{"compound": "Ag2 Pb1 Se4 Zn1", "space_group": "I-4", "method": "r²SCAN", "formation energy [eV per atom]": -0.36}
{"compound": "Al1 As2 Ga3 P2", "space_group": "P3m1", "system": "at p = 4 GPa", "method": "r2SCANh", "calculated band gap [eV]": 1.84}
{"compound": "Al2 Cu2 S1 Te3", "space_group": "C2", "method": "HSE06", "calculated band gap [eV]": 2.06}
{"compound": "β-ZrMo2O8", "method": "B1WC", "calculated smallest direct gap [eV]": 4.375}
{"compound": "Hf4 N4 Ti1 Zr1", "space_group": "P2/m", "method": "HSE06", "density of states within about 0.4 eV of the Fermi level [states/eV per atom]": 0.291, "highest zone-centre vibration of the computed cell [cm⁻¹]": 563.8, "energy of mixing from Hf2ZrN2 and Hf2TiN2 in the R-3m structure [meV/atom]": 12.41}
{"compound": "C1 Ga1 Mo2", "space_group": "P63/mmc", "system": "lattice parameters set to Hf2GaC values", "method": "r²SCAN", "remark": "doubtful", "resistivity from phonons at 300 K (in the basal plane) [μΩ cm]": 78.32, "resistivity from phonons at 300 K (along c) [μΩ cm]": 262.7, "electron-phonon coupling constant λ": 1.585, "electrons' mean free path at 300 K [nm]": 1.171}
{"compound": "antiperovskite Mn4N", "space_group": "Pm-3m", "method": "PBEsol", "remark": "without LO-TO splitting", "highest zone-center phonon [cm⁻¹]": 652}
{"compound": "Hf1 S2 Se2 Sn1", "space_group": "Cm", "method": "HISS", "calculated smallest direct gap [eV]": 1.484}
{"compound": "Mg1 Se2 Ti3 Zr3", "space_group": "P-62m", "method": "rev-vdW-DF2", "density of states within about 0.2 eV of the Fermi level [states/eV per atom]": 0.511}
{"compound": "Bi2 O6 Sn1 Sr1", "space_group": "R3", "system": "at p = 4 GPa", "method": "r²SCAN", "remark": "without LO-TO splitting", "highest zone-center phonon [cm⁻¹]": 613}
{"compound": "L12 ZrPt3", "space_group": "Pm-3m", "system": "-0.75% biaxial strain in the (001) plane", "method": "MS-B86bl", "density of states within about 0.2 eV of the Fermi level [states/eV per atom]": 0.122, "energy relative to the unstrained cell [meV/atom]": 2.250, "mean in-plane stress, positive in tension [GPa]": -3.018}
{"compound": "Ag2 Ga2 Sr1", "space_group": "I4/mmm", "method": "HSE06", "density of states within about 0.2 eV of the Fermi level [states/eV per atom]": 0.318}